crystal, system, method, remark, result
reaction SiIN(CH3)2* → N(CH3)2* + SiI* on Si/Ti-terminated C54-TiSi2(131) (axes a < b < c), -, harmonic transition-state theory on r²SCAN+rVV10//rev-vdW-DF2, "the same calculation in rev-vdW-DF2 missed its lab check on barriers; the surface itself rearranges; the barrier may be far too high, as the path may not begin at the reactant's lowest pose", log10 of the backward rate constant in site⁻¹ s⁻¹ at 300 °C and unit coverages 2.6
surface reaction Al(C2H5)2(ads) + RhF6(ads) → Al(C2H5)2F(ads) + RhF5(ads) on Al/Rh-terminated RhAl(110), -, harmonic transition-state theory on rev-vdW-DF2, "this method missed its lab check on barriers; only an estimate, as no saddle converged", log10 of the backward rate constant in site⁻¹ s⁻¹ at 300 °C and unit coverages -23.5
reaction OH* → H* + O* on Al-terminated RuAl(100) precovered with 20.5 O per nm², lateral cell area: 1.07 nm², harmonic transition-state theory on rev-vdW-DF2, "this method missed its lab check on clean surfaces' barriers; the surface itself rearranges; an adsorbed state may be short-lived; the layer has a lower arrangement that the search missed; the barrier may be too high, as the path starts above the reactants' lowest state; the saddle has no imaginary mode on a rigid slab; may include a further rebuilding of the surface", log10 of the backward rate constant in site⁻¹ s⁻¹ at 300 °C and unit coverages -5.7
the reaction H2* → 2 H* on Mo(110) precovered with 2.3 C6H6 per nm², 1.75 nm² cell, harmonic transition-state theory on rev-vdW-DF2, this method missed its lab check on clean surfaces' barriers, "log10 of the backward rate constant in site⁻¹ s⁻¹ at 300 °C and unit coverages 5.1; log10 of the reactive sticking probability at 300 °C, assuming no blocking by the layer 0.0"
conversion of adsorbed Al(CH3)3 and adsorbed CuI into adsorbed Al(CH3)3I and adsorbed Cu on Al-terminated θ-CuAl2(001), -, harmonic transition-state theory on r²SCAN+rVV10//rev-vdW-DF2, "the same calculation in rev-vdW-DF2 missed its lab check on barriers; the surface itself rearranges; only an estimate, as no saddle converged; further bonds break past the saddle", log10 of the backward rate constant in site⁻¹ s⁻¹ at 300 °C and unit coverages 8.4
the reaction WO2Cl2* + Si* → WO2Cl* + SiCl* on W(110), -, harmonic transition-state theory on rev-vdW-DF2, this method missed its lab check on barriers, log10 of the backward rate constant in site⁻¹ s⁻¹ at 300 °C and unit coverages 7.2
H transfer from N2H4* to hfac* to form Hhfac* and NH2NH* on the Ir(111) surface, "Hhfac: hexafluoroacetylacetone (enol), hfac: hexafluoroacetylacetonate", harmonic transition-state theory on r²SCAN+rVV10//rev-vdW-DF2, the same calculation in rev-vdW-DF2 missed its lab check on barriers, log10 of the backward rate constant in site⁻¹ s⁻¹ at 300 °C and unit coverages 10.7
chlorine transfer from adsorbed SiH2Cl to the Si-terminated (10-11) surface of hexagonal MoSi2 to form adsorbed SiH2, -, harmonic transition-state theory on optB88-vdW//rev-vdW-DF2, "the same calculation in rev-vdW-DF2 missed its lab check on barriers; the path may rise further; only an estimate, as no saddle converged", log10 of the backward rate constant in site⁻¹ s⁻¹ at 300 °C and unit coverages 7.3
surface reaction C2H6* → C2H5* + H* on the Al-terminated γ-TiAl(110) surface, -, harmonic transition-state theory on optB88-vdW//rev-vdW-DF2, the same calculation in rev-vdW-DF2 missed its lab check on barriers; a lower minimum than the products' lies just after the saddle, log10 of the backward rate constant in site⁻¹ s⁻¹ at 300 °C and unit coverages 1.3
reaction CH3N(CH3)CH2C(CH3)O* + O* → CH3N(CH3)CH2C(CH2)O* + OH* on the Cu(111) surface, -, harmonic transition-state theory on rev-vdW-DF2, this method missed its lab check on barriers, log10 of the backward rate constant in site⁻¹ s⁻¹ at 300 °C and unit coverages 8.9
the reaction Ti(NH2)(Cp)* + H* → Ti(NH2)* + CpH* on N/Ti-terminated TiN(100), -, harmonic transition-state theory on rev-vdW-DF2, "this method missed its lab check on barriers; only an estimate, as no saddle converged", log10 of the backward rate constant in site⁻¹ s⁻¹ at 300 °C and unit coverages 12.1
the reaction Ru(EtCp)(dmpd)* → Ru(cyclo[C(CHCH3)CHCHCHCH])(dmpd)* + H* on Ru(0001), "dmpd: 2,4-dimethylpentadienyl", harmonic transition-state theory on RPBE//rev-vdW-DF2, -, log10 of the backward rate constant in site⁻¹ s⁻¹ at 300 °C and unit coverages -1.4; log10 of the reactive sticking coefficient at 300 °C -14.2
the reaction CO2* → CO* + O* on Al/Ir-terminated IrAl(110), -, harmonic transition-state theory on RPBE//rev-vdW-DF2, -, log10 of the backward rate constant in site⁻¹ s⁻¹ at 300 °C and unit coverages -1.2; log10 of the reactive sticking coefficient at 300 °C -7.5
surface decomposition of SiBrCl3* to SiBrCl2* + Cl* on the Si termination of Mo3Si(110), -, harmonic transition-state theory on rev-vdW-DF2, this method missed its lab check on barriers; DFT didn't follow the whole path, log10 of the backward rate constant in site⁻¹ s⁻¹ at 300 °C and unit coverages -0.6; log10 of the reactive sticking coefficient at 300 °C -1.5
Si2H6* → SiH3SiH2* + H* step on ruthenium/silicon-terminated CsCl-type RuSi(110), -, harmonic transition-state theory on optB88-vdW//rev-vdW-DF2, the same calculation in rev-vdW-DF2 missed its lab check on barriers; a bond is so stretched that an adsorbate may be little more than its pieces; it probably has a faster way to split, log10 of the backward rate constant in site⁻¹ s⁻¹ at 300 °C and unit coverages 10.2
elementary step AlH3* + * → AlH2* + H* on Rh(111), -, harmonic transition-state theory on r²SCAN+rVV10//rev-vdW-DF2, the same calculation in rev-vdW-DF2 missed its lab check on barriers; a bond is so stretched that an adsorbate may be little more than its pieces; the slab's lower magnetic state isn't used, log10 of the backward rate constant in site⁻¹ s⁻¹ at 300 °C and unit coverages 12.7
Mo(NH)I3* → MoI3* + NH* on the Mo/N-terminated β-Mo2N(001) surface, -, harmonic transition-state theory on RPBE//rev-vdW-DF2, "only an estimate, as no saddle converged", log10 of the backward rate constant in site⁻¹ s⁻¹ at 300 °C and unit coverages 7.0
the reaction SiClI3* → SiI3* + Cl* on Co/Si-terminated CoSi(100), -, harmonic transition-state theory on rev-vdW-DF2, this method missed its lab check on barriers, log10 of the backward rate constant in site⁻¹ s⁻¹ at 300 °C and unit coverages 1.3; log10 of the reactive sticking coefficient at 300 °C 0.0
reaction between Al(C2H5)2 and Co(tmeda)Cl2 giving Al(C2H5)2Cl and Co(tmeda)Cl on the Al/Co-terminated (110) facet of CoAl (all species adsorbed), tmeda: tetramethylethylenediamine, harmonic transition-state theory on RPBE//rev-vdW-DF2, "only an estimate, as no saddle converged", log10 of the backward rate constant in site⁻¹ s⁻¹ at 300 °C and unit coverages -1.1
reaction AlH(CH3)2* → AlH(CH3)* + CH3* on Al/Ni-terminated NiAl(110) precovered with 8.5 CO per nm², lateral cell area: 0.94 nm², harmonic transition-state theory on optB88-vdW//rev-vdW-DF2, "the same calculation in rev-vdW-DF2 missed its lab check on clean surfaces' barriers; the layer rearranges into a higher form than its reference, and a lower one may exist", log10 of the backward rate constant in site⁻¹ s⁻¹ at 300 °C and unit coverages 9.9
the reaction OSiO* → SiO* + O* on Si-terminated PtSi(011) (axes b < a < c), -, harmonic transition-state theory on rev-vdW-DF2, this method missed its lab check on barriers; the surface itself rearranges, log10 of the backward rate constant in site⁻¹ s⁻¹ at 300 °C and unit coverages 11.1
"fragmentation of surface-bound SiCl3N(C(CH3)(NCH3))(CH3) into SiCl3 and N,N'-dimethylacetamidinate (Me-amd) adsorbates on MnP-type RhSi(011) with silicon termination (lattice constants b < a < c)", "Me-amd: N,N'-dimethylacetamidinate", harmonic transition-state theory on rev-vdW-DF2, "this method missed its lab check on barriers; a lower path, on which other bonds change too, may exist; only an estimate, as no saddle converged", log10 of the backward rate constant in site⁻¹ s⁻¹ at 300 °C and unit coverages -8.8; log10 of the reactive sticking coefficient at 300 °C -6.7
dissociation step O2* → 2O* on the Si-terminated t-WSi2(112) surface, -, harmonic transition-state theory on r²SCAN+rVV10//rev-vdW-DF2, "the same calculation in rev-vdW-DF2 missed its lab check on barriers; the surface itself rearranges; it probably has a faster way to split; no saddle, as the path falls straight to the products; a reactant or product has no intact minimum", log10 of the backward rate constant in site⁻¹ s⁻¹ at 300 °C and unit coverages -23.5
SiH3OC(CH3)(CHC(CH3)(O))* → SiH2OC(CH3)(CHC(CH3)(O))* + H* on Co(0001), -, harmonic transition-state theory on rev-vdW-DF2, "this method missed its lab check on barriers; the path may rise further; it probably has a faster way to split; only an estimate, as no saddle converged; further bonds break past the saddle", log10 of the backward rate constant in site⁻¹ s⁻¹ at 300 °C and unit coverages -9.4; log10 of the reactive sticking coefficient at 300 °C -0.2